{"formula": "LiSrCrF6", "sg": "P312", "case": "neutral H_i, 27 atoms per supercell, pure elements as reference", "xc": "DFT-r2SCAN", "defect formation energy [eV]": 2.28}
{"formula": "InAlAsSb", "sg": "Pmn2_1", "case": "neutral V_In, 32 atoms per supercell, pure elements as reference", "xc": "MACE-MPA-0 (machine-learned potential)", "defect formation energy [eV]": 1.85}
{"formula": "Ti4VAl2C3", "sg": "R3m", "case": "neutral Vac_Ti (site 3 of 4), 40 atoms per supercell, pure elements as reference", "xc": "DFT-PBEsol", "defect formation energy [eV]": 4.92}
{"formula": "Zr2Ti2CrN5", "sg": "I4/mmm", "case": "neutral V_Cr, 50 atoms per supercell, pure elements as reference", "xc": "SevenNet-0 (machine-learned potential)", "defect formation energy [eV]": -0.09}